Task: estimate the r²SCAN+U result for WMgLaCaO$_{6}$ [No. 7].
Answer: formation energy -3.09 eV/atom

Q: What does r²SCANh give for BiGeTe$_{3}$ [No. 162]?
A: The formation energy is -0.21 eV/atom.